Computed values

- Ga2Al2SbAs3 (P3m1): r2SCAN (remark: doubtful: it includes the strain energy of another functional's geometry) E_f -0.4 eV/atom
- Al4P3N (P-43m): PBEsol E_f -0.6 eV/atom
- Co3Ni (P4/mmm): PBEsol E_f 0.0 eV/atom
- NaCl-type MgTe: PBEsol E_f -0.8 eV/atom; vs experiment: MgTe (wurtzite (B4), P63mc): formation enthalpy = -208 kJ/mol (298 K)
- Hf5CN4 (Immm): MACE-MPA-0 (machine-learned potential) E_f -1.7 eV/atom
- MoSeTe (P63mc): optB86b-vdW (remark: doubtful: it includes the strain energy of another functional's geometry) E_f -0.4 eV/atom
- ordered In0.75Al0.25Te0.875S0.125 (Amm2): PBEsol E_f -0.3 eV/atom
- BaSrO2 (P4/mmm): revPBE E_f -2.6 eV/atom
- 3R-NbS2 (R3m), sheet, 1 layer: r2SCAN+rVV10 E_f -1.2 eV/atom
- ordered Ga0.5Al0.25In0.25As0.75Sb0.25 (Pmm2): PBE+D3(BJ) (remark: doubtful: it includes the strain energy of another functional's geometry) E_f -0.2 eV/atom
- SnGeSb4Te8 (Cm), sheet, 1 layer: PET-OMat-S (machine-learned potential) (remark: doubtful: it includes the strain energy of another functional's geometry) E_f -0.1 eV/atom
- BiSbTe3 (R-3m), freestanding sheet, 1 monolayer: r2SCAN+D3(BJ) (remark: doubtful: it includes the strain energy of another functional's geometry) E_f -0.1 eV/atom
- ordered Ta0.5Nb0.5O2 (Pmmm): rSCAN (remark: doubtful: it includes the strain energy of another functional's geometry) E_f -2.8 eV/atom
- YFePt4 (P-6m2): SevenNet-0 (machine-learned potential) E_f -0.6 eV/atom
- ordered NbMoS2.5Se1.5 (P3m1): r2SCAN+rVV10 (remark: doubtful: it includes the strain energy of another functional's geometry) E_f -1.0 eV/atom
- Ge2BiSbTe2Se3 (Cm): r2SCAN (remark: doubtful: it includes the strain energy of another functional's geometry) E_f -0.2 eV/atom